Computed values

Task: estimate the B2GP-PLYP-D3(BJ)//ωB97X-D3(BJ) result for the gas-phase dissociation WH2 → WH + H (remark: not checked against measurements).
Answer: bond cleavage energy at 0 K 2.83 eV

Q: What does B2GP-PLYP-D3(BJ)//ωB97X-D3(BJ) give for the gas-phase dissociation SnCl3(OPh) → SnCl2(OPh) + Cl (remark: not checked against measurements; spin-contaminated)?
A: The bond cleavage energy at 0 K is 3.38 eV.

Task: estimate the ωB97M-V//ωB97X-D3(BJ) result for the removal of one chlorine atom from an isolated CFCl3 molecule to leave CFCl2 (remark: not checked against measurements).
Answer: bond cleavage energy at 0 K 3.24 eV

Task: estimate the PBE0-D3(BJ)//ωB97X-D3(BJ) result for the gas-phase dissociation GaH(OMe)2 → Ga(OMe)2 + H (remark: not checked against measurements).
Answer: bond cleavage energy at 0 K 3.23 eV

Q: What does r2SCAN-D4//ωB97X-D3(BJ) give for the Ru + Br dissociation channel of the isolated RuBr molecule (remark: not checked against measurements; an atom's spin-orbit lowering may be too small)?
A: The bond cleavage energy at 0 K is 3.31 eV.

Task: estimate the r2SCAN-D4//ωB97X-D3(BJ) result for the removal of one bromine atom from an isolated NbBr4 molecule to leave NbBr3 (remark: not checked against measurements).
Answer: bond cleavage energy at 0 K 3.64 eV

Q: What does ωB97M-V//ωB97X-D3(BJ) give for the Fe + I dissociation channel of the isolated FeI molecule (remark: not checked against measurements; includes a large, rough spin-orbit shift; a ground state's spin is unsure)?
A: The bond cleavage energy at 0 K is 1.94 eV.

Q: What does PBE0-D3(BJ)//ωB97X-D3(BJ) give for the removal of one bromine atom from an isolated AsHBr molecule to leave AsH (remark: not checked against measurements)?
A: The bond cleavage energy at 0 K is 2.69 eV.

Q: What does PBE0-D3(BJ)//ωB97X-D3(BJ) give for the gas-phase dissociation HfCpBr → HfCp + Br (remark: not checked against measurements; a ground state's spin is unsure)?
A: The bond cleavage energy at 0 K is 4.82 eV.

Task: estimate the ωB97M-V//ωB97X-D3(BJ) result for the gas-phase dissociation ZrCp(NMe2)3 → ZrCp(NMe2)2 + NMe2 (remark: not checked against measurements).
Answer: bond cleavage energy at 0 K 3.54 eV

Task: estimate the CCSD(T)//ωB97X-D3(BJ) result for the W + S dissociation channel of the isolated WS molecule (remark: not checked against measurements; some of this molecule's thresholds have a large triples correction; includes a large, rough spin-orbit shift; a ground state's spin is unsure).
Answer: bond cleavage energy at 0 K 5.15 eV

Q: What does CCSD(T)//ωB97X-D3(BJ) give for the removal of one bromine atom from an isolated HfClBr molecule to leave HfCl (remark: not checked against measurements)?
A: The bond cleavage energy at 0 K is 4.46 eV.

Task: estimate the r2SCAN-D4//ωB97X-D3(BJ) result for the dissociation of gaseous B(SH)2 into B(SH) and SH (remark: not checked against measurements).
Answer: bond cleavage energy at 0 K 3.84 eV

Q: What does PBE0-D3(BJ)//ωB97X-D3(BJ) give for the dissociation of gaseous RuH(CO)2 into RuH(CO) and CO (remark: not checked against measurements)?
A: The bond cleavage energy at 0 K is 1.79 eV.

Task: estimate the CCSD(T)//ωB97X-D3(BJ) result for the C + Br dissociation channel of the isolated CBr molecule (remark: not checked against measurements).
Answer: bond cleavage energy at 0 K 3.32 eV

Task: estimate the CCSD(T)//ωB97X-D3(BJ) result for the removal of one chlorine atom from an isolated GeH2FCl molecule to leave GeH2F (remark: not checked against measurements).
Answer: bond cleavage energy at 0 K 4.21 eV

Q: What does ωB97M-V//ωB97X-D3(BJ) give for the gas-phase dissociation Mo(CF3)F5 → MoF5 + CF3 (remark: not checked against measurements)?
A: The bond cleavage energy at 0 K is 0.83 eV.

Q: What does CCSD(T)//ωB97X-D3(BJ) give for the dissociation of gaseous BCl2(NCO) into BCl2 and NCO (remark: not checked against measurements)?
A: The bond cleavage energy at 0 K is 5.67 eV.

Q: What does PBE0-D3(BJ)//ωB97X-D3(BJ) give for the removal of one oxygen atom from an isolated Zr(O)H molecule to leave ZrH (remark: not checked against measurements; a ground state's spin is unsure)?
A: The bond cleavage energy at 0 K is 7.71 eV.

Task: estimate the r2SCAN-D4//ωB97X-D3(BJ) result for the dissociation of gaseous TaF4(NCO) into TaF4 and NCO (remark: not checked against measurements).
Answer: bond cleavage energy at 0 K 4.61 eV

Task: estimate the r2SCAN-D4//ωB97X-D3(BJ) result for the gas-phase dissociation TiCl3(OSiMe3) → TiCl3 + OSiMe3 (remark: not checked against measurements).
Answer: bond cleavage energy at 0 K 4.93 eV

Q: What does B2GP-PLYP-D3(BJ)//ωB97X-D3(BJ) give for the removal of one chlorine atom from an isolated LuOCl molecule to leave LuO (remark: not checked against measurements)?
A: The bond cleavage energy at 0 K is 4.35 eV.

Q: What does r2SCAN-D4//ωB97X-D3(BJ) give for the gas-phase dissociation ZnEt(CF3) → ZnEt + CF3 (remark: not checked against measurements)?
A: The bond cleavage energy at 0 K is 2.92 eV.

Task: estimate the B2GP-PLYP-D3(BJ)//ωB97X-D3(BJ) result for the gas-phase dissociation InMe(CF3) → In(CF3) + CH3 (remark: not checked against measurements).
Answer: bond cleavage energy at 0 K 0.84 eV

Task: estimate the PBE0-D3(BJ)//ωB97X-D3(BJ) result for the gas-phase dissociation BMe2(NMe2) → BMe2 + NMe2 (remark: not checked against measurements).
Answer: bond cleavage energy at 0 K 5.08 eV

Q: What does r2SCAN-D4//ωB97X-D3(BJ) give for the gas-phase dissociation MoCl2(PMe3) → MoCl(PMe3) + Cl (remark: not checked against measurements)?
A: The bond cleavage energy at 0 K is 4.06 eV.

Q: What does ωB97M-V//ωB97X-D3(BJ) give for the gas-phase dissociation InH(OiPr) → InH + OiPr (remark: not checked against measurements)?
A: The bond cleavage energy at 0 K is 1.87 eV.

Task: estimate the B2GP-PLYP-D3(BJ)//ωB97X-D3(BJ) result for the gas-phase dissociation Ta(CF3)F4 → TaF4 + CF3 (remark: not checked against measurements).
Answer: bond cleavage energy at 0 K 2.70 eV

Task: estimate the ωB97M-V//ωB97X-D3(BJ) result for the gas-phase dissociation AlMe3(py) → AlMe2(py) + CH3 (py: pyridine) (remark: not checked against measurements).
Answer: bond cleavage energy at 0 K 3.14 eV

Task: estimate the B2GP-PLYP-D3(BJ)//ωB97X-D3(BJ) result for the gas-phase dissociation GaMe(OMe)2 → Ga(OMe)2 + CH3 (remark: not checked against measurements).
Answer: bond cleavage energy at 0 K 3.20 eV

Task: estimate the B2GP-PLYP-D3(BJ)//ωB97X-D3(BJ) result for the gas-phase dissociation AlCl2(NMe3) → AlCl(NMe3) + Cl (remark: not checked against measurements).
Answer: bond cleavage energy at 0 K 3.79 eV

Task: estimate the CCSD(T)//ωB97X-D3(BJ) result for the gas-phase dissociation InMe2Et → InMeEt + CH3 (remark: not checked against measurements).
Answer: bond cleavage energy at 0 K 2.70 eV